Calculated properties

PBEsol run on tetragonal Ni1 Pt3 [P4/mmm, no. 123] (remark: not the ground state) finished: magnetic moment per atom = 0.34 μB/atom